Al₂GaTe₃ (space group C2/m); HSE06+D3; heat of formation -0.39 eV per atom
Sn₂CoCe (space group P2₁/m), (111) face; r²SCAN (remark: on (111), N next to Ce, H to Ce and Co); kinetic barrier to dissociative adsorption of NH₃ gas with the r2SCAN meta-GGA 0.28 eV; dissociation barrier of adsorbed NH₃ (r2SCAN) 1.26 eV; ETS for NH₃ dissociation in r2SCAN 0.28 eV